Simulation summary

NiAsS3 [C2/m], on the lattice of NiPS3 | rev-vdW-DF2 | calculated energy gap 0.00 eV
Zn4Cu4AsP3 [P-43m, No. 215], under biaxial strain of -1.5% in the (001) plane | GGA-PBEsol | calculated energy gap 0.00 eV
Ga2Cr3Mo3 [R32, No. 155] | GGA-PBE | calculated energy gap 0.00 eV
Al2GaScN4 [P-42m, No. 111], at a pressure of 10 GPa | GGA-PBEsol | calculated energy gap 3.11 eV
HfSn2N4 [Pm] | HSE | calculated energy gap 1.82 eV
HfFe2CaO6 [R32, No. 155] | WC | calculated energy gap 0.00 eV
Ba2HgAl2O6 [R-3m] | HSE06@PBE | calculated energy gap 2.53 eV
Ti2SnBaO6 [Pmm2, No. 25] | GGA-PBEsol | calculated energy gap 1.24 eV